| Compound | System | Functional | Remark | Result |
|---|---|---|---|---|
| hydroxylated anatase TiO₂(001) at a terminal OH coverage of 4.7 nm⁻² | Ti atom (in Cl2HOTi; bonded to O and 2 Cl, and to 2 O of the surface) of the adsorbed product of the step O-TiCl3* + H2O → O-TiCl2(OH)* + HCl (earlier: TiCl4 binds at O-H and loses Cl as HCl), θ = 0.78 nm⁻² | r2SCAN ΔSCF on r2SCAN+rVV10 geometries | its lab check passed, but had no case like this; the real surface's full reconstruction is left out; the product may have lower forms; less sure for a transition metal in a compound | initial-state contribution to the substrate-referenced titanium 2p3/2 binding-energy shift -0.38 eV |
| (1̄11)-oriented monoclinic HfO₂ after surface hydroxylation (2.3 × 10¹⁴ terminal and 2.3 × 10¹⁴ bridging OH groups/cm²) | Ti atom (bonded to 4 Cl, and to O of the surface) of intact adsorbed TiCl4, θ = 0.76 nm⁻² | r2SCAN ΔSCF on r2SCAN+rVV10 geometries | not checked against measurements; a bond of the surface opens; less sure for a transition metal in a compound | Ti 2p3/2 initial-state shift vs. Ti bound to 4 Cl in TiCl₄(g) -0.42 eV |